{"compound": "PrPdSn", "space_group": "P-62m, No. 189", "method": "r²SCAN", "formation energy [eV atom⁻¹]": -0.95}
{"compound": "RbBiTeSe", "space_group": "R3m, No. 160", "method": "r2SCAN shifted to the HSE06 gap + spin-orbit coupling", "calculated E_onset − Eg [eV]": 0.12, "direct optical absorption onset E_onset at 10 μm⁻¹ [eV]": 1.50, "α_dir(589 nm) [per μm]": 24, "ideal solar cell efficiency η (thickness L = 0.5 μm, direct absorption) [%]": 28.6}
{"compound": "Ca6Sb2AsP", "space_group": "P2_1/c, No. 14", "method": "r2SCAN+rVV10", "energy offset between the first and second valence bands [eV]": 0.02}
{"compound": "RhNbO4", "space_group": "Cmmm, No. 65", "method": "r²SCAN", "formation energy [eV atom⁻¹]": -2.03}
{"compound": "CsMnSeBr6", "space_group": "P1", "method": "r2SCAN+U+rVV10", "main component Vzz of the EFG tensor at Cs [×10²¹ V/m²]": -4.16, "asymmetry parameter of the electric field gradient at Cs": 0.61, "modulus of the cesium nuclear quadrupole coupling e²Qq/h [MHz]": 0.345, "highest nuclear quadrupole resonance frequency of cesium [MHz]": 0.071, "main component Vzz of the EFG tensor at Mn [×10²¹ V/m²]": -4.54, "asymmetry parameter of the electric field gradient at Mn": 0.78}
{"compound": "NbMo2Te6", "space_group": "C2/m, No. 12", "method": "HSE", "highest Mo on-site moment magnitude within atom-centered spheres [Bohr magnetons]": 0.79}
{"compound": "Fe2Pt8Zn", "space_group": "C2/m", "method": "r²SCAN", "net magnetic moment μ [μ_B/atom]": 0.80}
{"compound": "MgZn2-type YbRu2", "method": "r²SCAN", "Yb magnetic moment [Bohr magnetons]": 0.42}
{"compound": "Ba4SrH10", "space_group": "R-3m", "method": "r²SCAN", "distance between the nearest strontium and hydrogen atoms [Å]": 2.52, "distance between the nearest barium and hydrogen atoms [Å]": 2.72}
{"compound": "Zr4AgAuN2", "space_group": "Amm2, No. 38", "method": "r²SCAN", "D(EF) with spin-orbit interaction [per eV per atom]": 0.28}
{"compound": "La12ZnSn3", "space_group": "P4/mmm", "method": "r²SCAN", "worst-axis ρ0λ [×10⁻¹⁶ Ω m²]": 19.8, "current spin polarization [%]": -1}
{"compound": "Hf12TiAl3", "space_group": "P4/mmm, No. 123", "method": "r²SCAN", "CIELAB lightness L*": 81, "a* value": 0.00, "CIELAB yellow-blue coordinate b*": 2, "C*": 2}
{"compound": "Sc4Sb3S", "space_group": "Cmmm, No. 65", "method": "r²SCAN", "calculated E_gap with SO coupling [eV]": 0.00}
{"compound": "Fr2KYAt6", "space_group": "Fm-3m", "method": "r2SCAN+rVV10", "main component Vzz of the EFG tensor at Fr [×10²¹ V/m²]": 0.00, "main component Vzz of the EFG tensor at K [×10²¹ V/m²]": 0.00, "main component Vzz of the EFG tensor at Y [×10²¹ V/m²]": 0.00, "main component Vzz of the EFG tensor at At [×10²¹ V/m²]": 24.8, "asymmetry parameter of the electric field gradient at At": 0.00}
{"compound": "LiLaBiH", "space_group": "P4/nmm, No. 129", "method": "r²SCAN", "atomic volume [Å^3/atom]": 21.1}
{"compound": "Zr5P2S4", "space_group": "R-3m, No. 166", "method": "r2SCAN+rVV10", "average Bader volume per Zr atom [Å3]": 13.5, "average Bader volume per P atom [Å3]": 22.4, "average Bader volume per S atom [Å3]": 25.1}
{"compound": "CaCrCuAs2", "space_group": "I-4m2", "method": "r²SCAN", "interband contribution to ε2 at 0.5 eV": 26, "interband contribution to ε2 at 0.75 eV": 21, "interband contribution to ε2 at 1 eV": 13, "interband contribution to ε2 at 1.25 eV": 8.4, "interband contribution to ε2 at 1.5 eV": 7.7, "interband contribution to ε2 at 2 eV": 9.1}
{"compound": "HoPdGa", "space_group": "Pnma, No. 62", "method": "r²SCAN", "real part of the dielectric function at 633 nm": -6.7, "ε″(633 nm)": 14}
{"compound": "Fe2Ti2O7", "space_group": "C2/m", "method": "r2SCAN+U", "bulk modulus [GPa]": 155}
{"compound": "Cu2FeSbO6", "space_group": "P1", "method": "r2SCAN+U", "atomic volume [Å^3/atom]": 10.6}
{"compound": "Rb2KUTe4", "space_group": "P2/m, No. 10", "method": "r2SCAN+rVV10", "distance between the nearest uranium and tellurium atoms [Å]": 2.93, "distance between the nearest potassium and tellurium atoms [Å]": 3.42, "distance between the nearest rubidium and tellurium atoms [Å]": 3.53}
{"compound": "La3SnTe2", "space_group": "C2/c, No. 15", "method": "r2SCAN+rVV10", "modulus of rigidity (G) [GPa]": 30.6, "Young's modulus [GPa]": 77.7, "Poisson ratio": 0.27, "crystal density [g cm⁻³]": 6.34, "hydrostatic bulk modulus [GPa]": 55.9, "Ranganathan–Ostoja-Starzewski anisotropy index": 2.3}
{"compound": "CuZrI6", "space_group": "C2, No. 5", "method": "HSE", "highest Cu on-site moment magnitude within atom-centered spheres [Bohr magnetons]": 0.40}
{"compound": "CsRb2PaO4", "space_group": "C2/m, No. 12", "method": "r²SCAN", "cesium 5p occupation number per atom": 5.9, "centre of gravity of the occupied Cs 5p states with respect to the top of the valence band [eV]": -7.70, "rubidium 4p occupation number per atom": 5.9, "centre of gravity of the occupied Rb 4p states with respect to the top of the valence band [eV]": -10.49, "protactinium 6d occupation number per atom": 1.7, "centre of gravity of the occupied Pa 6d states with respect to the top of the valence band [eV]": -2.39}